Ba2Sr2Mg2P3Cl3 in Cm
functional: DFT (PBE)
remark: doubtful: it includes the strain energy of another functional's geometry
ΔH_mix relative to Ba4Mg2P3Cl3 (C2/m) and Sr4Mg2P3Cl3 (C2/m): 2.778 meV/atom

Ba3SrMg2P3Cl3 in Cm
functional: DFT (PBEsol)
remark: doubtful: the cell and its end members may not have kept one structure
ΔH_mix relative to Ba4Mg2P3Cl3 (C2/m) and Sr4Mg2P3Cl3 (C2/m): -6.165 meV/atom